Calculated properties

NaLa2PaS6 (space group R3)
functional: r²SCAN+rVV10
hole effective mass m_h* in the (001) plane: 5.5 m_e
c-axis hole effective mass: 6.1 m_e

monoclinic Tl2ZrI2Cl4 (space group C2/m)
functional: r²SCAN+rVV10
m* of holes at 2° from the c-axis: 0.38 m_e
m*_h,b: 4.4 m_e
hole effective mass at 2° from the normal to the bc plane: 5.9 m_e

NaCaAsO4 (space group Pnma)
functional: r2SCAN
m*_h,b: 2.9 m_e
hole effective mass along [100]: 16 m_e
c-axis hole effective mass: 33 m_e

monoclinic C2H10Br2N4OS2 (space group P2/c)
functional: r²SCAN+rVV10
hole effective mass along a direction 4° from [10−1]: 3.0 m_e
m*_h,b: 6.8 m_e
hole effective mass along a direction 24° from [101]: 8.7 m_e

tetragonal Cs4Hg3Cl10 (space group I4/mmm)
functional: r²SCAN+rVV10
hole effective mass m_h* in the (001) plane: 0.49 m_e

triclinic C15H8BrNS2 (space group P-1)
functional: r²SCAN+rVV10
m*_h,b: 2.7 m_e
effective hole mass along a direction tilted 5° from the normal to the a–b plane: 4.9 m_e

triclinic C4H4Mn3O10P2 (space group P-1)
functional: r²SCAN+U+rVV10
m_h at 4° to [100]: 5.1 m_e

triclinic C12H14N2O3S (space group P-1)
functional: r²SCAN+rVV10
c-axis hole effective mass: 12 m_e

trigonal KPrCr2O8 (space group P-3m1)
functional: r2SCAN
hole effective mass m_h* in the (001) plane: 2.8 m_e

LaCrWO6 (space group P-31c)
functional: r²SCAN+U
hole effective mass m_h* in the (001) plane: 4.8 m_e
c-axis hole effective mass: 4.9 m_e

Cs2InTiI6 (space group C2/m)
functional: r²SCAN+U+rVV10
hole effective mass at 3° from the normal to the bc plane: 0.57 m_e
m*_h,b: 0.64 m_e
m* of holes at 3° from the c-axis: 0.87 m_e

monoclinic Cs2PmTbO4 (space group P2/m)
functional: r2SCAN
c-axis hole effective mass: 1.8 m_e
effective mass of holes normal to the (100) plane: 2.4 m_e
m*_h,b: 2.9 m_e

triclinic Re2Sb4O13 (space group P-1)
functional: r²SCAN+rVV10
hole effective mass m_h* at 12° from [010]: 1.4 m_e
hole effective mass along a direction 14° from [101]: 3.4 m_e
hole effective mass along a direction 10° from [10−1]: 5.3 m_e

rhombohedral TlAgSr2Br6 (space group R3)
functional: r²SCAN+rVV10
hole effective mass m_h* in the (001) plane: 2.4 m_e
c-axis hole effective mass: 1.7 m_e

Li2TlInF6 (space group R-3)
functional: r2SCAN
hole effective mass m_h* in the (001) plane: 4.0 m_e
c-axis hole effective mass: 7.0 m_e

monoclinic Ag(NH3)Br (space group P2_1/m)
functional: r²SCAN+rVV10
effective hole mass m_h parallel to [10−1]: 1.4 m_e
hole effective mass along a direction 25° from [101]: 2.4 m_e
m*_h,b: 2.6 m_e